Computed values

compound; symmetry; method; net magnetization [μB per atom]
NaLa₂Y; R-3m; r2SCAN; 0.00
Sc₄Os₃Pb; Im-3m; PBEsol; 0.00